formula & space group & method & result \\
\hline
rhombohedral F$_6$MnPb & R$\bar{3}$m, no. 166 & r2SCAN+U & calculated minimum direct band gap 3.41 eV \\
LiCoPO4 & Pc & r2SCAN+U & ρ 3.17 g/cm³ \\
CoMnF6 & R-3 & GGA-PBE & enthalpy of formation -2.14 eV atom⁻¹ \\
orthorhombic Cd$_2$Cs$_5$Tl$_{10}$ & Amm2, no. 38 & r2SCAN+rVV10 & net magnetization 0.00 μ_B/atom \\